DFT results

B₂NP (I4̄2d) | r2SCAN (remark: doubtful) | electron effective mass m*: 0.37 m_e
Zn₃Ta₂O₈ (Cmce) | LDA+U | electron effective mass m*: 0.47 m_e
HfSe₂BrCl (P1) | HSE06+D3(BJ) (remark: doubtful) | electron effective mass m*: 1.34 m_e
Cs₂Rb₂KNa₃S₄ (Fmm2) | TASK | electron effective mass m*: 0.43 m_e
OsRuP4 (P2/m) | OFR2 | electron effective mass m*: 0.81 m_e
CaZn₃SeTe₃ (R3m) | LDA | electron effective mass m*: 0.11 m_e
Zn₃Se₂Te (P3m1) | PBEsol+D3 | electron effective mass m*: 0.10 m_e
CaAl4As4Se (R3m) | r2SCAN (remark: doubtful) | electron effective mass m*: 0.45 m_e
YGa4AlP6 (P3m1) | LDA (remark: doubtful) | electron effective mass m*: 0.91 m_e
Y₂Si₂Se₇ (C2/m) | r²SCAN+rVV10 | electron effective mass m*: 0.32 m_e
Sc₅AuS₈ (F4̄3m) | r2SCAN | electron effective mass m*: 0.39 m_e
KBaHgAs (F4̄3m) | PBEsol | electron effective mass m*: 0.17 m_e
Pb₂Zn₂SSe₃ (Pm) | optPBE-vdW | electron effective mass m*: 0.25 m_e
Cu₃InRh₂O₆ (C2/m) | LDA | electron effective mass m*: 0.69 m_e
BaRaCaSO₆ (F4̄3m) | r²SCAN+D3(BJ) | electron effective mass m*: 0.50 m_e
Sr₄MgTe₅ (R3̄m) | PBEsol | electron effective mass m*: 0.35 m_e
Cs₂SnP₂ (Ibam) | r2SCAN | electron effective mass m*: 0.93 m_e
NaAgCaPbCl₆ (R3) | vdW-DF3-opt1 | electron effective mass m*: 1.27 m_e
Ag₂Pb₂BrCl₅ (Cm) | HSEsol | electron effective mass m*: 0.74 m_e
Tl₂HSI (P4mm) | r2SCAN | electron effective mass m*: 0.37 m_e
Sr₂AlAsO₆ (Fm3̄m) | HLE16 | electron effective mass m*: 0.29 m_e
Rb2LiZrOF5 (I4mm) | AM05 (remark: doubtful) | electron effective mass m*: 7.27 m_e
K2MgGeS4 (I-42m) | r2SCAN | electron effective mass m*: 0.74 m_e
Al₂GaPO₇ (Cm) | BEEF-vdW | electron effective mass m*: 0.44 m_e
Sr2Sn3O8 (C2/m) | HSE06 | electron effective mass m*: 0.36 m_e
Li₂PbSSe₂ (Cmc2₁) | optB88-vdW | electron effective mass m*: 0.67 m_e
MgSnSb2 (I-42d) | LDA | electron effective mass m*: 0.04 m_e
NaLaBi₂O₆ (R3) | r2SCAN | electron effective mass m*: 0.49 m_e
CsYIn₂I₂Br₄ (P1) | PBEsol | electron effective mass m*: 0.53 m_e
ZrHfS3Se (P3m1) | r²SCAN+rVV10 | electron effective mass m*: 0.69 m_e
K2HgSiSSe3 (Cm) | r2SCAN | electron effective mass m*: 0.21 m_e
La₂YScO₆ (P6̄m2) | vdW-DF3-opt2 | electron effective mass m*: 0.55 m_e